Calculated properties

Within HSE06 on r2SCAN geometries, a Zn atom (bonded to 4 O at 1.87 to 2.12 Å) in amorphous InGaZnO4 (cooled at 270 K/ps) (defect-free, quenched sample 5) (remark: such values missed their lab check; a learned potential made the glass) is found to have a quadrupole coupling C_Q of ⁶⁷Zn of 31.2 MHz.